First-principles data

A Cl atom (in Cl3Ti; bonded to Ti; accepting an H bond from O; one of 3 alike) of the adsorbed product of the step O-H* + TiCl4 → O-TiCl3* + HCl on amorphous Ta2O5 with 4.7 OH per nm² (coverage 0.79 per nm²) was studied in HSE06 ΔSCF on r²SCAN+rVV10 geometries (remark: its lab check passed, but had no case like this; one small patch, and a learned potential made the glass; the surface is metastable, as it has a lower form; the product may have lower forms), where its Cl 2p3/2 core ionization energy (relative to the vacuum level of the surface with no adsorbate, calibrated using one experimental peak) equals 203.22 eV.
A Cl atom (bonded to Mo; Cl-Mo 2.27 Å) of intact adsorbed MoOCl4 on silicon (100) surface in the 2×1 reconstruction with one hydrogen atom bonded to each dimer atom (adsorbed at an areal density of 0.85/nm²) was studied in PBEsol ΔSCF on r²SCAN+rVV10 geometries (remark: its lab check passed, but had no case like this; partly dissociated, with a bond stretched by over 18%; at best metastable, as a reacted form is lower; a bond of the surface opens), where its Cl 2p3/2 core ionization energy (relative to the vacuum level of the surface with no adsorbate, calibrated using one experimental peak) equals 203.07 eV.
Within PBEsol ΔSCF on r²SCAN+rVV10 geometries, a Cl atom (bonded to Al; Cl-Al 2.18 Å) of intact adsorbed Al2Cl6 on uncovered (111) face of copper (adsorbed at an areal density of 1.14/nm²) (remark: its lab check passed, but had no case like this; partly dissociated, with a bond stretched by over 18%; at best metastable, as a reacted form is lower) is found to have a Cl 2p3/2 core-level binding energy relative to E$_F$ (calibrated against one experimental peak) of 198.42 eV.
A Cl atom (bonded to Si, and to Si of the surface) of intact adsorbed SiMe3Cl on bare β-Si$_3$N$_4$ (10$\bar{1}$0) surface (adsorbed at an areal density of 0.76/nm²) was studied in PBEsol ΔSCF on r²SCAN+rVV10 geometries (remark: its lab check passed, but had no case like this; at best metastable, as a reacted form is lower), where its Cl 2p3/2 core ionization energy (relative to the vacuum level of the surface with no adsorbate, calibrated using one experimental peak) equals 206.86 eV.
A Cl atom (bonded to 3 Co of the surface; one of 2 alike) of reacted WCl6 (split into Cl4W (on Co) and 2 × Cl (on Co)) on uncovered (0001) face of cobalt (adsorbed at an areal density of 1.19/nm²) was studied in RPBE ΔSCF on r²SCAN+rVV10 geometries (remark: its lab check passed, but had no case like this; other products may be lower), where its Cl 2p3/2 core-level binding energy relative to E$_F$ (calibrated against one experimental peak) equals 198.62 eV.
Within PBEsol ΔSCF on r²SCAN+rVV10 geometries, a Cl atom (in Cl5W; bonded to W, and to Al of the surface; Cl-W 2.87 Å, Cl-surface Al 2.23 Å) of reacted WCl6 (split into Cl5OW (with O from the slab, on Al) and Cl (on Al)) on Al$_2$O$_3$(0001) (α phase, clean surface) (adsorbed at an areal density of 0.73/nm²) (remark: its lab check passed, but had no case like this; other products may be lower) is found to have a Cl 2p3/2 core ionization energy (relative to the vacuum level of the surface with no adsorbate, calibrated using one experimental peak) of 203.85 eV.
Within r²SCAN ΔSCF on r²SCAN+rVV10 geometries, a Cl atom (in Cl3Ti; bonded to Ti) of the adsorbed product of the step TiCl4 → TiCl3* + Cl* on uncovered (111) face of aluminum (adsorbed at an areal density of 0.91/nm²) (remark: its lab check passed, but had no case like this; the product may have lower forms) is found to have a Cl 2p3/2 core-level binding energy relative to E$_F$ (calibrated against one experimental peak) of 198.35 eV.
Within PBEsol ΔSCF on r²SCAN+rVV10 geometries, a Cl atom (in Cl5Si2; bonded to Si; accepting an H bond from O) of the adsorbed product of the step O-H* + Si2Cl6 → O-Si(SiCl3)Cl2* + HCl (SiCl3 = trichlorosilyl) on hydroxylated β-Ga$_2$O$_3$(010) surface with 5.8 terminal and 5.8 bridging OH groups per nm² (adsorbed at an areal density of 0.73/nm²) (remark: its lab check passed, but had no case like this; the product may have lower forms) is found to have a Cl 2p3/2 core ionization energy (relative to the vacuum level of the surface with no adsorbate, calibrated using one experimental peak) of 203.35 eV.
A Cl atom (bonded to W, and to Ir of the surface; Cl-W 2.58 Å, Cl-surface Ir 2.40 Å) of intact adsorbed WOCl4 on (2×2)-O_fcc/Ir(111) at θ_O = 0.25 (adsorbed at an areal density of 0.98/nm²) was studied in r²SCAN ΔSCF on r²SCAN+rVV10 geometries (remark: its lab check passed, but had no case like this; partly dissociated, with a bond stretched by over 18%; at best metastable, as a reacted form is lower; a bond of the surface opens), where its Cl 2p3/2 core-level binding energy relative to E$_F$ (calibrated against one experimental peak) equals 197.99 eV.
A Cl atom (in Cl3Nb; bonded to Nb, and to Ni of the surface) of reacted NbCl5 (split into Cl3Nb (on Ni and Si), Cl (on Si) and Cl (on Ni and Si)) on bare NiSi(010), in the setting Pnma, whose b is the shortest axis (coverage 0.89 per nm²) was studied in RPBE ΔSCF on r²SCAN+rVV10 geometries (remark: its lab check passed, but had no case like this; the thin slab distorts; the surface is metastable, as it has a lower form; other products may be lower), where its Cl 2p3/2 core-level binding energy relative to E$_F$ (calibrated against one experimental peak) equals 198.31 eV.
A Cl atom (bonded to Mo, and to Ge of the surface; one of 4 alike) of intact adsorbed MoOCl4 on pristine p(2×2)-reconstructed Ge(100) with buckled dimers (adsorbed at an areal density of 0.78/nm²) was studied in r²SCAN ΔSCF on r²SCAN+rVV10 geometries (remark: its lab check passed, but had no case like this; at best metastable, as a reacted form is lower), where its Cl 2p3/2 core ionization energy (relative to the vacuum level of the surface with no adsorbate, calibrated using one experimental peak) equals 203.94 eV.
A Cl atom (bonded to Ta; 4.2 Å above the adsorbate-free surface's top heavy atom) of intact adsorbed TaCl5 on bare TiO$_2$ anatase (101) surface (adsorbed at an areal density of 0.86/nm²) was studied in r²SCAN ΔSCF on r²SCAN+rVV10 geometries (remark: its lab check passed, but had no case like this), where its Cl 2p3/2 core ionization energy (relative to the vacuum level of the surface with no adsorbate, calibrated using one experimental peak) equals 203.83 eV.
Within r²SCAN ΔSCF on r²SCAN+rVV10 geometries, a Cl atom (bonded to Hf; one of 2 alike) of intact adsorbed HfCl4 on bare zinc-blende ZnS(110) (adsorbed at an areal density of 0.82/nm²) (remark: its lab check passed, but had no case like this) is found to have a Cl 2p3/2 core ionization energy (relative to the vacuum level of the surface with no adsorbate, calibrated using one experimental peak) of 204.19 eV.
Within r²SCAN ΔSCF on r²SCAN+rVV10 geometries, a Cl atom (in Cl4Si2; bonded to Si; one of 2 alike) of reacted Si2Cl6 (split into Cl4Si2 (on Al and N) and 2 × Cl (on Al)) on clean (10$\bar{1}$0) surface of AlN (adsorbed at an areal density of 1.08/nm²) (remark: its lab check passed, but had no case like this; other products may be lower) is found to have a Cl 2p3/2 core ionization energy (relative to the vacuum level of the surface with no adsorbate, calibrated using one experimental peak) of 205.02 eV.
A Cl atom (bonded to Hf of the surface; accepting an H bond from O) of reacted SiMeCl3 (split into CH3Cl2Si (on Hf and O) and Cl (on Hf)) on hydroxylated monoclinic HfO2(-111), with 2.3 terminal OH and 2.3 bridging OH per nm² (coverage 0.76 per nm²) was studied in HSE06 ΔSCF on r²SCAN+rVV10 geometries (remark: its lab check passed, but had no case like this; other products may be lower), where its Cl 2p3/2 core ionization energy (relative to the vacuum level of the surface with no adsorbate, calibrated using one experimental peak) equals 202.87 eV.
A Cl atom (in Cl3Zr; bonded to Zr) of reacted ZrCl4 (split into Cl3Zr (on In and O) and Cl (on In)) on clean bixbyite In$_2$O$_3$(111) surface (adsorbed at an areal density of 0.56/nm²) was studied in HSE06 ΔSCF on r²SCAN+rVV10 geometries (remark: its lab check passed, but had no case like this; other products may be lower), where its Cl 2p3/2 core ionization energy (relative to the vacuum level of the surface with no adsorbate, calibrated using one experimental peak) equals 203.63 eV.